Q: What does r2SCAN+rVV10 give for the (001) face of C$_6$H$_8$Cl$_2$CuN$_2$ [C2/m] (terminated by 2 H, with 2 H beneath)?
A: The surface energy γ is 0.12 J m⁻².